Simulation summary

Task: estimate the r2SCAN result for U2VIr3 [P63/mmc].
Answer: density 17.42 g/cm³, cohesive energy 6.86 eV/atom and states at Fermi level 0.969 per eV per atom